First-principles data

formula & case & theory & remark & Bader charge of the attacked Al [e] & Bader charge of the leaving O [e] \\
\hline
amorphous Al2SiO5 & reaction Al-O + HBr → Al-Br + H-O of one molecule with one Al-O bond, at one 1.91 Å bond picked as typical, with the attacked Al bonded to 6 O, and the leaving O to 3 Al at angles of 95° and 164° to the bond, before the molecule comes & r²SCAN+rVV10 & a learned potential made the glass & 2.53 & -1.64 \\